Simulation summary

## Mg2TeS (Cm)
DFT (LDA) results
remark: doubtful: it includes the strain energy of another functional's geometry
energy of mixing from MgTe and MgS in the F-43m structure: 29.59 meV/atom